Computed values

With r²SCAN+rVV10, we obtain for hexagonal Co1 Hf3 Ta3 Te2 [P-62m] a density of 13.64 g/cm³, an energy above competing phases of 138 meV/atom, a cohesive energy of 6.44 eV/atom and a states at Fermi level of 0.76 per eV per atom.
With r²SCAN+rVV10, we obtain for Rh3CuSb2 [P-3m1] a density of 10.90 g/cm³, a cohesive energy of 4.77 eV/atom and a states at Fermi level of 0.683 per eV per atom.
With r2SCAN, we obtain for Ca3Ga4As [R-3m] a density of 4.34 g/cm³, an energy above competing phases of 46 meV/atom, a cohesive energy of 3.31 eV/atom and a states at Fermi level of 0.49 per eV per atom.
Calculations on monoclinic Cs1 Hg1 Sc1 Se3 [P2<sub>1</sub>/m] with r²SCAN+rVV10 yield a density of 5.72 g/cm³, an energy above competing phases of 45 meV/atom and a cohesive energy of 3.62 eV/atom.
Experiment gives CaCN2 (R-3m) a density of 2.29 g/cm³ (given as specific gravity). Calculations on rhombohedral CaCN<sub>2</sub> (calcium carbodiimide) [R-3m] with r²SCAN+rVV10 yield a density of 2.32 g/cm³, an energy above competing phases of -451 meV/atom and a cohesive energy of 5.94 eV/atom.
Calculations on RbBrF6 [R-3m] with r2SCAN yield a density of 3.52 g/cm³, an energy above competing phases of -60 meV/atom and a cohesive energy of 2.49 eV/atom.
With r2SCAN, we obtain for Cs2PbF4 [Aea2] a density of 5.28 g/cm³, an energy above competing phases of 5 meV/atom and a cohesive energy of 3.85 eV/atom.
With r2SCAN, we obtain for tetragonal Bi1 Ni3 S2 [I4/mmm] a density of 7.63 g/cm³, an energy above competing phases of 167 meV/atom, a cohesive energy of 3.89 eV/atom and a states at Fermi level of 0.60 per eV per atom.
Calculations on rhombohedral As3 B1 Li6 [R-3c] with r²SCAN+D4 yield a density of 2.79 g/cm³ and an energy above competing phases of 149 meV/atom.
When SeBr4 (phase not stated) is measured, the density is 4.029 g/cm³. With r²SCAN+D4, we obtain for tetragonal SeBr<sub>4</sub> (selenium(IV) bromide) [I-42m] a density of 3.76 g/cm³.
With PBEsol, we obtain for tetragonal Ca2 Cd1 Mg2 [I4/mmm] a density of 2.94 g/cm³ and a states at Fermi level of 0.60 per eV per atom.
Calculations on rhombohedral H3 Ti2 Zr1 [R-3m] with r2SCAN yield a density of 4.77 g/cm³, an energy above competing phases of 34 meV/atom, a cohesive energy of 4.11 eV/atom and a states at Fermi level of 0.30 per eV per atom.
With PBEsol, we obtain for orthorhombic La2 Pt1 [Pnma] a density of 9.52 g/cm³ and a states at Fermi level of 1.02 per eV per atom.
With PBE, we obtain for LuRh3B2 [P6/mmm] a density of 10.69 g/cm³, an energy above competing phases of 5 meV/atom, a cohesive energy of 6.34 eV/atom and a states at Fermi level of 0.37 per eV per atom.
With r2SCAN, we obtain for trigonal C1 Mg1 N2 Zr2 [P-3m1] a density of 5.67 g/cm³, an energy above competing phases of 51 meV/atom, a cohesive energy of 6.41 eV/atom and a states at Fermi level of 0.05 per eV per atom.
Calculations on hexagonal B2 Ca1 Os3 [P6/mmm] with r2SCAN yield a density of 13.15 g/cm³, a cohesive energy of 6.61 eV/atom and a states at Fermi level of 0.787 per eV per atom.